Computed values

* CuAlHfS4 (space group Imma): HSE06 with spin–orbit coupling σa/τ (undoped, 600 K) 0.00018 ×10¹⁸ per Ω m s, σa/τ (undoped, 900 K) 0.012 ×10¹⁸ per Ω m s, conductivity-to-relaxation-time ratio (undoped, b direction, 600 K) 0.00011 ×10¹⁸ per Ω m s, conductivity-to-relaxation-time ratio (undoped, b direction, 900 K) 0.0077 ×10¹⁸ per Ω m s, ratio of c-axis electrical conductivity to relaxation time at 600 K without doping 8.7e-05 ×10¹⁸ per Ω m s, ratio of c-axis electrical conductivity to relaxation time at 900 K without doping 0.0054 ×10¹⁸ per Ω m s
* V2Te2O9 (space group P2_1/c, no. 14), point defect O_i: r2SCAN with HSE06 band edges (remark: further charges may be stable) E_ZPL (electron capture, initial charge +4) 2.61 eV
* rhombohedral perovskite LaAlO3, (H_i–V_O) defect complex: PBE0 (remark: the atom fills the vacancy) pair binding energy (energy released on pairing) for V_O^{×} + H_i^{•} → (V_O-H_i)^{•} 3.70 eV
* CaAu3Ga (space group Pa-3, no. 205): r²SCAN main component Vzz of the EFG tensor at Au -19.4 ×10²¹ V/m², electric field gradient asymmetry η at the gold nucleus 0.47
* C20H18N2O2S2 (space group P-1, no. 2): r2SCAN+rVV10 shifted to the HSE06 gap α at 589 nm (direct transitions only) 10 per μm
* CsLiOsCl6 (space group P312, no. 149): r2SCAN+rVV10 Li NQCC (absolute value) 0.017 MHz, main component Vzz of the EFG tensor at Os -40.3 ×10²¹ V/m², electric field gradient asymmetry η at the osmium nucleus 0.00, Os NQCC (absolute value) 839 MHz, position of the highest-frequency peak in the osmium NQR spectrum 419 MHz
* K2AuSb (space group Cmcm, no. 63): r2SCAN+rVV10 Au NQCC (absolute value) 631 MHz, position of the highest-frequency peak in the gold NQR spectrum 316 MHz
* La2CuAu (space group Amm2), 197Au Mössbauer spectrum: r²SCAN QS(Au) 2.62 mm/s, main component Vzz of the EFG tensor at Au 24.7 ×10²¹ V/m², electric field gradient asymmetry η at the gold nucleus 0.00
* La2MgIr2 (space group P4/mbm, no. 127): r²SCAN electric field gradient asymmetry η at the lanthanum nucleus 0.52
* La2Ni4IrSn3 (space group P-4m2, no. 115): r²SCAN electric field gradient asymmetry η at the lanthanum nucleus 0.12, main component Vzz of the EFG tensor at Ir 2.90 ×10²¹ V/m², electric field gradient asymmetry η at the iridium nucleus 0.00
* Ir on top of InAlAs2(110): r²SCAN interface energy 0.93 J/m2
* MgSb2O4 (space group P4_2/mbc, no. 135), point defect V_Mg^{×}, magnesium chemical potential at its upper limit: r²SCAN (remark: ends as Sb on Mg's site beside a vacancy of Sb) formation enthalpy 6.53 eV
* FeIrAs6 (space group C2/m, no. 12), 193Ir Mössbauer spectrum: r²SCAN QS(Ir) -0.42 mm/s, main component Vzz of the EFG tensor at Ir -2.40 ×10²¹ V/m², electric field gradient asymmetry η at the iridium nucleus 0.94
* Ag(001) on top of layered boron nitride-structured BN(0001): r2SCAN+rVV10 (remark: this method failed its lab check) interfacial cleavage energy 0.46 J/m2, min(W_sep, 2γ_metal) 0.46 J/m2; vs experimental value: Ag on BN (cubic): work of adhesion = 0.18 J/m² (polycrystal, liquid metal, high pressure high temperature contact, from solidified droplets, wetting angle)
* Sr2CrRuO6 (space group C2/m, no. 12): r²SCAN mean atomic spin moment of chromium including its induced spin density 2.65 μB, mean atomic spin moment of ruthenium including its induced spin density 2.65 μB
* As2TeSe2 (space group C2/m): r2SCAN with spin–orbit coupling (remark: The undoped crystal's own electrons and holes change the coefficient by 10 μV/K or more up to 10¹⁸ per cm³ at 600 K and up to 10¹⁹ at 900 K, and the second set's often at heavier doping and lower temperature too. Those values, of which some even have their sign reversed, hang on the gap, and on giving electrons and holes the same relaxation time. r2SCAN usually makes a gap too narrow. HSE06 gives these bands a gap of 0.91 eV) intrinsic thermopower along the third most conductive direction at 900 K 85 μV/K
* PtSn2 on top of Ga2AsSb(001): r²SCAN interface energy 0.58 J/m2
* Ba2Ir2In (space group C2/c, no. 15): r²SCAN main component Vzz of the EFG tensor at Ir -10.5 ×10²¹ V/m², electric field gradient asymmetry η at the iridium nucleus 0.65
* rhombohedral GeTe(11-20) with a LiTl(110) overlayer: r2SCAN+rVV10 with HSE06 band edges (remark: this method failed a lab check: a barrier's change between two metals on one substrate) EF − Ev at the interface 0.18 eV
* BiMnS2Br (space group C2/m, no. 12): r²SCAN paramagnetic Curie–Weiss temperature -108 K
* Sc4OsCl4 (space group C2/c, no. 15): HSE06 with spin–orbit coupling intrinsic conductivity per relaxation time σ/τ at 600 K along the second most conductive axis 1.5e-05 ×10¹⁸ per Ω m s
* Ba3NpRe2N8 (space group P-3m1, no. 164): r²SCAN average volume per atom 17.8 Å³ per atom
* Pd8AuSb2 (space group Cm, no. 8): r²SCAN main component Vzz of the EFG tensor at Au 10.2 ×10²¹ V/m², electric field gradient asymmetry η at the gold nucleus 0.39, Au NQCC (absolute value) 134 MHz, position of the highest-frequency peak in the gold NQR spectrum 68.9 MHz
* NaCaIrH6 (space group F-43m, no. 216), temp. 300 K: r²SCAN percentage of the inverse lifetime of heat-carrying phonons due to four-phonon collisions 15